r2SCAN+rVV10 run on ClScTe, 2D slab, uniaxially strained by -2% along a shortest lattice vector finished: hole mass (harmonic mean over directions) = 1.636 m_e
PBE run on BaCaCl₂F₂ [R-3m, no. 166], pressurized to 2 GPa finished: hole mass (harmonic mean over directions) = 3.663 m_e
PBE run on BaO₆PbSn₂ [Pmm2, no. 25] (remark: doubtful) finished: hole mass (harmonic mean over directions) = 1.284 m_e
PBE+D3(BJ) run on AgBr₂K [P4/mmm, no. 123] finished: hole mass (harmonic mean over directions) = 2.057 m_e
PBEsol run on Ag₂AlGaTe₄ [I-4, no. 82] finished: hole mass (harmonic mean over directions) = 0.159 m_e
PBEsol run on ordered Al₀.₅In₁.₅O₃ [Cm, no. 8], constrained to the AlGa₃O₆ lattice finished: hole mass (harmonic mean over directions) = 1.482 m_e
PW91 run on CuAlTe2, sheet (remark: doubtful) finished: hole mass (harmonic mean over directions) = 0.389 m_e
GLLB-SC run on AlBN₂ [Amm2, no. 38], pressurized to 3 GPa finished: hole mass (harmonic mean over directions) = 1.064 m_e
PBE run on Pb2ZrTiO6 [I4mm], +1.5% uniaxial strain along [001] finished: hole mass (harmonic mean over directions) = 0.562 m_e, energy relative to the unstrained cell = -0.039 meV/atom, uniaxial stress, positive in tension = 0.162 GPa
RPBE run on BaO₈P₂Sr₂ [R-3m, no. 166], +4.5% (0001) biaxial strain, out-of-plane dimension fixed finished: hole mass (harmonic mean over directions) = 2.507 m_e
r²SCAN run on Pb₇S₆Se [C2/m, no. 12], +2% axial strain along [001] at fixed cross-section finished: hole mass (harmonic mean over directions) = 0.158 m_e, energy relative to the unstrained cell = 2.782 meV/atom, uniaxial stress, positive in tension = 1.635 GPa
PBE run on BiAsSe2Te, sheet, -1% biaxial strain in its plane (remark: doubtful) finished: hole mass (harmonic mean over directions) = 0.696 m_e
r²SCAN run on GeMg₂O₆Ti [R3, no. 146], pressurized to 5 GPa finished: hole mass (harmonic mean over directions) = 1.567 m_e
PBE run on CdSnO₃ (cadmium metastannate) [R32, no. 155], +3% isotropic strain within the (11-20) plane (remark: doubtful: the gap is so narrow that the bands may be inverted) finished: hole mass (harmonic mean over directions) = 1.443 m_e
PBE run on α-Si3N4 [P31c], +1.5% biaxial strain in the (0001) plane (remark: doubtful) finished: hole mass (harmonic mean over directions) = 1.348 m_e, energy relative to the unstrained cell = 6.831 meV/atom
PBEsol run on ordered Al₀.₇₅In₀.₂₅P [P-43m, no. 215], +0.5% isotropic strain within the (001) plane finished: hole mass (harmonic mean over directions) = 0.350 m_e, energy relative to the unstrained cell = 0.373 meV/atom, mean in-plane stress, positive in tension = 0.566 GPa